Q: What does HSE06 give for N substituting for O, with H added, near the a-HfO₂/a-In₂O₃ interface (distance from interface 1 into the amorphous In₂O₃: 0.6 Å) (remark: one site in one model; includes a wider rearrangement of the stack; the passivant doesn't stay bonded at the defect; an unsure charge correction; its depth differs with its charge; not checked against measurements)?
A: The energy released on binding a free H atom, with the defect in charge state +4 both before and after is 3.03 eV.

Task: estimate the HISS result for the P_C–H complex near the interface between SiO₂ and the polar faces of 4H-SiC (3.8 Å inside 4H-SiC from interface 1, SiO₂/4H-SiC on the (0001) Si face) (remark: one site in one model; the passivant doesn't stay bonded at the defect; not checked against measurements).
Answer: energy released on binding a free H atom, with the defect in charge state 0 both before and after 1.86 eV, E_bind relative to an isolated H atom (Fermi energy at the 4H-SiC VBM, positive for exothermic binding) 1.65 eV, binding energy relative to an isolated H atom with the Fermi level at midgap of 4H-SiC (positive = bound) 0.11 eV and hydrogen binding energy referenced to the isolated atom in the n-type limit (Fermi energy at the CBM of 4H-SiC, positive if favorable) 1.86 eV